Computed values

* MgSnPAs (space group I212121), Ca substituting for Mg, 1 in 10: AM05 (remark: doubtful: it includes the strain energy of another functional's geometry) energy of substitution -0.52 eV